Task: estimate the r2SCAN result for NiV4 (space group C2/m).
Answer: average of the 14 shortest interatomic distances from the Ni site 2.708 Å